Computed values

Calculations on a shorted capacitor of wurtzite Al0.86B0.14N (0001) between WSi2(110) electrodes (8 cation planes thick, ordered alloy with zigzag chains of the rarer cation, tetragonal WSi2 strained to fit the film, single domain, at the interface that the polarization points away from) with r²SCAN+rVV10 (remark: not checked against measurements; an interface reacted) yield a 2D density of N(film)···Si(electrode) close contacts of 5.4 per nm², a minimum N(film)–Si(electrode) interatomic distance d_min of 1.80 angstrom, an average contact length d_avg from nitrogen in the film to silicon in the electrode of 1.84 angstrom, a 2D density of N(film)···W(electrode) close contacts of 7.2 per nm², a minimum N(film)–W(electrode) interatomic distance d_min of 2.29 angstrom and an average contact length d_avg from nitrogen in the film to tungsten in the electrode of 2.36 angstrom.